{"compound": "M'-type LuO₄Ta", "system": "under 5 GPa", "method": "SevenNet-l3i5 (machine-learned potential)", "ΔH relative to P4̄m2 [meV per atom]": -165.8}
{"compound": "tetragonal YNbO4", "space_group": "I41/a", "system": "at 5 GPa", "method": "PET-OMAD-S (machine-learned potential)", "ΔH relative to P4̄m2 [meV per atom]": -180.9}